DFT results

When TiO2 in the rutile structure with Si occupying 1 of the Ti sites in 8 formula units ((001) film biaxially strained by -2%, C2/m structure, indexed on the parent rutile cell with a ≤ b, single domain, clamped at constant strain, 0 K) is calculated with DFT-PBEsol (remark: the same calculation in r2SCAN+rVV10 missed its lab check; undoped rutile TiO2 comes out much too soft), the ⟨ε_s⟩ is 97.1, the static out-of-plane permittivity is 123, the ε_a(0) is 84.2, the static κ along the b axis is 84.2 and the static ε_r along c is 123.
We ran r2SCAN+rVV10 on monoclinic Hf0.5Zr0.5O2, space group P21/c, with Ge substituted on 6.25% of the cation sublattice (coherent with the (111) plane of the polar phase at +2% biaxial strain, in its own most stable orientation, one SQS supercell (Hf15Zr15Ge2O64)) (remark: not checked against measurements) and found that its ⟨ε^S⟩, static relative permittivity is 19.8, its static relative permittivity perpendicular to the film plane, strain held fixed, long axis inclined about 55° and twofold axis about 55° to the normal, the normal within the obtuse monoclinic angle is 20.2, its one third of the trace of the optical dielectric tensor is 4.85, its smallest principal static relative permittivity, strain-clamped is 16.6, its median principal value of the static relative permittivity tensor, constant strain is 20.8 and its largest eigenvalue of the static dielectric tensor at fixed strain is 22.0.
When an anatase cell of 8 TiO2 units in which bismuth replaces 1 of the titanium atoms and fluorine replaces 1 of the oxygen atoms (lowest-energy config. found, zero-stress cell, s.g. Cm, ideal-anatase axes a ≤ b, monodomain, const. strain, 0 K) is calculated with DFT (LDA) (remark: the same calculation in r2SCAN+rVV10 missed its lab check; functionals give different space groups; the cell is polar, so this may be a frozen ferroelectric's response), the ⟨ε_s⟩ is 50.7, the ε_a(0) is 35.2, the static κ along the b axis is 90.2 and the static ε_r along c is 26.8.
We ran DFT (r2SCAN) on P42/nmc-phase ZrO2 whose cation sites are 12.5% La and whose O sites are 3.12% vacant, the vacancies compensating the dopant (coherent with the (001) plane of the polar phase at 0% biaxial strain, in its own most stable orientation, one SQS supercell (Zr28La4O62)) (remark: the same calculation in r2SCAN+rVV10 missed its lab check; the tetragonal cell is distorted, and is tetragonal only on average; functionals disagree widely) and found that its ⟨ε^S⟩, static relative permittivity is 32.6, its clamped static out-of-plane κ for a fourfold axis lying in the film plane is 39.7, its smallest principal static relative permittivity, strain-clamped is 24.1, its median principal value of the static relative permittivity tensor, constant strain is 33.1 and its largest eigenvalue of the static dielectric tensor at fixed strain is 40.7.
When perovskite SrTiO3 with 1 Sr replaced by Ca in a supercell of 8 formula units (stress-free, space group P1, pseudocubic axes a ≤ b ≤ c, single domain at 0 K and fixed strain) is calculated with DFT-PBEsol (remark: the same calculation in r2SCAN+rVV10 missed its lab check; a very soft mode makes the permittivity uncertain along one axis; functionals disagree on whether it's polar; the cell is polar, so this may be a frozen ferroelectric's response; omits the quantum motion that keeps real SrTiO3 non-polar), the ⟨ε_s⟩ is 420, the ε_a(0) is 237, the static κ along the b axis is 225 and the static ε_r along c is 800.
When monoclinic Hf0.5Zr0.5O2, space group P21/c, with Y on 12.5% and Ta on 12.5% of cation sites (stress-free, Hf12Zr12Y4Ta4O64 SQS supercell, one configuration) is calculated with hybrid DFT (HSE06), the ⟨ε^S⟩, static relative permittivity is 18.9, the smallest principal static relative permittivity, strain-clamped is 15.7, the median principal value of the static relative permittivity tensor, constant strain is 19.5 and the largest eigenvalue of the static dielectric tensor at fixed strain is 21.6.
We ran DFT (LDA) on perovskite SrHfO3:Mg,La (1 Mg_Hf + 2 La_Sr per 8 f.u.) (most favorable arrangement found, cell and ions relaxed, space group P1, pseudo-cubic axes with a ≤ b ≤ c, monodomain fixed-strain response at 0 K) (remark: the same calculation in r2SCAN+rVV10 missed its lab check) and found that its ⟨ε_s⟩ is 26.9, its ε_a(0) is 27.5, its static κ along the b axis is 26.4 and its static ε_r along c is 26.6.
We ran DFT (LDA) on the polar Pca2₁ phase of Hf0.5Zr0.5O2 with 6.25 cat.% Ce (stress-free, Hf15Zr15Ce2O64 SQS supercell, one configuration) and found that its ⟨ε^S⟩, static relative permittivity is 24.0, its static relative permittivity ε_r along the long axis a at constant strain is 21.1, its static dielectric constant along b at fixed strain is 26.1 and its static dielectric constant parallel to the polarization axis c at constant strain is 24.9.
We ran DFT (r2SCAN) on monoclinic Hf0.5Zr0.5O2, space group P21/c, with Ti substituted on 37.5% of the cation sublattice (stress-free, Ti12Hf10Zr10O64 SQS supercell, one configuration) and found that its ⟨ε^S⟩, static relative permittivity is 25.9, its smallest principal static relative permittivity, strain-clamped is 18.1, its median principal value of the static relative permittivity tensor, constant strain is 25.0 and its largest eigenvalue of the static dielectric tensor at fixed strain is 34.6.
When rutile TiO2 codoped with 1 Al_Ti and 1 Ta_Ti per 8 f.u. (minimum-energy arrangement among those tried, cell and ions relaxed to zero stress, Cm, a ≤ b along the undistorted rutile axes, single-domain state, fixed cell, 0 K) is calculated with DFT-PBEsol (remark: the same calculation in r2SCAN+rVV10 missed its lab check; the cell is polar, so this may be a frozen ferroelectric's response; undoped rutile TiO2 comes out much too soft), the ⟨ε_s⟩ is 120, the ε_a(0) is 125, the static κ along the b axis is 125 and the static ε_r along c is 108.
When monoclinic HfO2, space group P21/c, with La on 6.25% and Ta on 6.25% of cation sites (coherent with the (001) plane of the polar phase at -2% biaxial strain, in its own most stable orientation, one SQS supercell (Hf28La2Ta2O64)) is calculated with DFT (LDA) (remark: not checked against measurements), the ⟨ε^S⟩, static relative permittivity is 18.0, the static permittivity normal to the film at fixed strain, with its long axis along the film's normal and its twofold axis in the film's plane is 15.2, the one third of the trace of the optical dielectric tensor is 5.10, the smallest principal static relative permittivity, strain-clamped is 15.0, the median principal value of the static relative permittivity tensor, constant strain is 18.8 and the largest eigenvalue of the static dielectric tensor at fixed strain is 20.2.
We ran DFT-PBEsol on tetragonal (P42/nmc) HfO2 with Al on 6.25% of the cation sites, compensating vacancies on 1.56% of the O sites and uncompensated vacancies on 1.56% of the O sites (stress-free, one quasi-random Hf30Al2O62 cell) (remark: the same calculation in r2SCAN+rVV10 missed its lab check; the tetragonal cell is distorted, and is tetragonal only on average; the cell is held, and may deform if free) and found that its ⟨ε^S⟩, static relative permittivity is 29.3, its smallest principal static relative permittivity, strain-clamped is 21.9, its median principal value of the static relative permittivity tensor, constant strain is 31.6 and its largest eigenvalue of the static dielectric tensor at fixed strain is 34.5.